DFT results

- MoSiO4 (I4_1/a, no. 88), spin-paired calculation: r²SCAN computed least direct gap 0.52 eV
- Rb2Sn2O3 (R-3m): HSE computed least direct gap 1.79 eV, computed band gap with spin-orbit coupling 1.69 eV, density 4.58 g/cm³, energy above competing phases -57 meV/atom
- dolomite-type SrMg(CO3)2: HSE computed least direct gap 7.26 eV
- CaGaCl3 (R-3): HSE computed least direct gap 4.59 eV
- Li2TiO3 (C2/m, no. 12): HSE computed least direct gap 4.87 eV, density 3.47 g/cm³, energy above competing phases -49 meV/atom [measured: Li2TiO3 (C2/c): density = 3.42 g/cm³]
- NaReN2 (P6_3/mmc, no. 194): HSE computed least direct gap 2.62 eV
- russellite Bi2WO6: HSE computed least direct gap 3.36 eV, computed band gap with spin-orbit coupling 3.34 eV
- cubic Sr2Si (Fm-3m, no. 225): HSE computed least direct gap 0.77 eV, density 3.04 g/cm³, energy above competing phases 7 meV/atom
- Zr2H2O3 (R-3m): HSE computed least direct gap 4.27 eV
- LiTl2ScCl6 (Fm-3m): HSE computed least direct gap 5.28 eV
- KY(TeO3)2 (P21/c): HSE computed least direct gap 4.80 eV
- Rb2I6BrCl (P1): HSE computed least direct gap 2.64 eV
- Tl2SnGeI6 (R3, no. 146): HSE computed least direct gap 1.37 eV
- RbInMo2O8 (R-3): HSE computed least direct gap 5.45 eV
- La2GeMoO8 (I-4, no. 82): HSE computed least direct gap 4.07 eV
- CsZnCl3 (Amm2, no. 38): HSE computed least direct gap 5.18 eV
- Ba2PtTe (Fm-3m, no. 225): HSE computed least direct gap 1.55 eV
- BaSeO4 (I4_1/a, no. 88): r²SCAN computed least direct gap 4.85 eV
- LiSbTe2 (R-3m, no. 166): HSE computed least direct gap 1.18 eV
- Mg(OH)F (Pmn2_1, no. 31): HSE computed least direct gap 7.02 eV, density 2.85 g/cm³, energy above competing phases 12 meV/atom [measured: Mg(OH)F (phase not stated): density = 2.743 g/cm³ (X-ray density, X-ray cell volume)]
- Bi2ScGaO6 (R3, no. 146): HSE computed least direct gap 4.45 eV, density 8.00 g/cm³
- Si8B2As4O25 (R3, no. 146): HSE computed least direct gap 5.76 eV
- tetragonal TlInTe2 (I4/mcm): HSE computed least direct gap 1.10 eV
- Li4TiGeO6 (Cm, no. 8): HSE computed least direct gap 5.98 eV